* Sc4InSnN2 in P-6m2, hexagonal: DFT (r2SCAN) average atomic basin volume of scandium from Bader analysis 10.9 Å^3, average atomic basin volume of indium from Bader analysis 31.5 Å^3, average atomic basin volume of tin from Bader analysis 30.7 Å^3, average atomic basin volume of nitrogen from Bader analysis 15.2 Å^3
* Ti2Se9 in P-1, triclinic: r2SCAN+rVV10 bulk modulus B 19 GPa